Simulation summary

Within r2SCAN+rVV10, wurtzite AlN containing 8.33 at.% iron relative to total cations (stress-free, one quasi-random Al44Fe4N48 cell) is found to have a longitudinal bulk acoustic wave velocity along the c axis, open circuit of 10.71 km/s.

A metal with a share of the trapped electrons at interstitial H (charge -1; with two electrons trapped on metals) in low-density non-crystalline InGaZnO<sub>4</sub> (mass density 4.75 g/cm³) was studied in LAK on r2SCAN geometries (remark: such values missed their lab check, which had only other elements; a learned potential made the glass; some sites may ionize in a larger cell; some sites include a lasting rearrangement of the glass; most sites are probably less stable than at charge +1), where its ¹¹⁵In C_Q magnitude (mean of 33 In sites) equals 312 MHz, its min. absolute ¹¹⁵In QCC (C_Q, 33 In sites) equals 154 MHz, its max. absolute ¹¹⁵In QCC (C_Q, 33 In sites) equals 487 MHz, its ¹¹⁵In C_Q magnitude std. dev. (1σ, 33 In sites) equals 83 MHz and its unsigned ¹¹⁵In QCC (C_Q), avg. of the 18 sites with In–O CN of 3 equals 317 MHz.